Y₂RhAl₄Ge₂ (space group I4/mmm)
functional: LDA
calculated band gap: 0.00 eV

Sb₂Se₂Te (space group R3̄m), Ru incorporated on the Sb sublattice, sublattice concentration 1/14
functional: r²SCAN+rVV10
lattice constant a: 4.086 Å
lattice constant c: 29.35 Å
mean distance from the doped site to its 6 nearest neighbours: 2.622 Å
change in volume per atom: -2.870 %

Y₄CuSeS₂ (space group P2/m)
functional: HSE06
density of states within about 0.4 eV of the Fermi level: 0.438 states/eV per atom

Al₂Te₅ (space group P1̄)
functional: r²SCAN+D3(BJ)
volume: 32.5 Å³ per atom

ordered AlP₀.₅As₀.₅ (112̄0) (space group R3̄m), 9.0 Å thick
functional: LDA
remark: doubtful: it includes the strain energy of another functional's geometry
surface energy: 0.96 J/m²

MnS2 (space group R-3m), sheet, 1 layer
functional: PBEsol+DMFT
largest lasting moment of a d shell in the paramagnet: 2.794 μB
largest instantaneous moment of a d shell: 3.090 μB

NiCuAl (010) (space group Cmcm), 5.9 Å thick
functional: HSEsol
calculated band gap: 0.00 eV

Mg₉LaY₂ (space group R3̄m), Sr incorporated on the La sublattice, sublattice concentration 1/4
functional: AM05
remark: doubtful: it includes the strain energy of another functional's geometry
substitution energy: -0.04 eV

Ti2Ta4Nb (space group P-1), (010) surface, 12.2 Å film
functional: HSE12s
remark: doubtful: it includes the strain energy of another functional's geometry
surface energy: 2.65 J/m²

MgRh₂BiO₆ (space group R3), N incorporated on the O sublattice (3-fold site), sublattice concentration 1/24
functional: PBEsol+DMFT
largest lasting moment of a d shell in the paramagnet: 0.084 μB
largest instantaneous moment of a d shell: 1.273 μB

Fe2Sb3 (space group R-3c), (10-11) surface, 10.4 Å film
functional: PBEsol
mean distance to the nearest neighbour: 2.476 Å
distance between the film's outermost nuclei: 9.267 Å
shortest distance between two atoms: 2.442 Å

Cs₄Li₃AgTi₂Te₈ (space group C2)
functional: PBEsol
calculated band gap: 1.23 eV

Ca2MnSnSe4 (space group P2/m), neutral O interstitial, 32-atom cell, from the pure elements
functional: HSE06
defect formation energy: -0.65 eV

ScNbO₄ (110) (space group C2/m), 7.4 Å thick
functional: MACE-MPA-0 (machine-learned potential)
surface energy: 0.62 J/m²

NiCu₄Al₂ (010) (space group Cm), 7.1 Å thick
functional: HSE06
calculated band gap: 0.00 eV

SrRh₆As₄ (space group P6̄m2), Ge incorporated on the As sublattice (9-fold site), sublattice concentration 1/12
functional: r²SCAN+SOC
density of states within about 0.4 eV of the Fermi level: 0.456 states/eV per atom